First-principles data

With r²SCAN, we obtain for SnZrO<sub>3</sub> (P4mm) (-1% strain applied along the [110] axis) a direction-averaged hole mass m<sub>h</sub> (harmonic mean) of 0.535 m_e.